Task: estimate the PBEsol result for YTiF6 (space group Fm-3m) (+1% biaxial strain in the (110) plane).
Answer: mean density of states in a window of roughly ±0.2 eV centred on E_F 0.877 states/eV per atom, spin polarisation near the Fermi level 100 %, highest spin moment of any atom 0.688 μ_B, strain energy 1.504 meV per atom and average in-plane stress (tensile positive) 1.343 GPa

Q: What does PBEsol+DMFT give for Zr₂MnRh (space group Cmmm)?
A: The largest paramagnetic-state d-shell local moment at long times is 0.283 μ_B, the largest instantaneous d-shell magnetic moment is 1.867 μ_B and the quasiparticle mass enhancement is 1.223.

Task: estimate the r2SCAN result for TiMnAu₆ (space group P4/mmm).
Answer: atomic volume 17.3 A^3/atom

Task: estimate the r2SCAN result for SrAuZn2Ga (space group I4mm).
Answer: lattice constant a 4.407 angstrom, lattice constant c 10.67 angstrom, crystallographic density D_x 7.774 g/cm³ and mean distance to the closest neighbouring atom 2.720 angstrom

Task: estimate the LAK result for Ru₃Co₂Al₅ (space group R3̄m) (at p = 12 GPa).
Answer: calculated band gap E_g 0.00 eV

Task: estimate the BEEF-vdW result for Hg7Se6Te (space group R3m) (at 1 GPa).
Answer: atomic volume 32.0 A^3/atom

Task: estimate the HSE03 result for delta-tungsten mononitride.
Answer: mean density of states in a window of roughly ±0.2 eV centred on E_F 0.446 states/eV per atom and avg. Fermi velocity v_F 8.041 10⁵ m/s

Task: estimate the mTASK result for As₂SSe₂ (space group C2/m) (at p = 0.5 GPa).
Answer: hole effective mass (harmonic mean over directions) 0.487 m_0